Calculations on MgHg2Se3 (Cmc2_1) with HLE17 yield a calculated energy gap of 1.0 eV.
Calculations on MoTiSiC3 (P3m1) with HISS yield a calculated energy gap of 0.0 eV.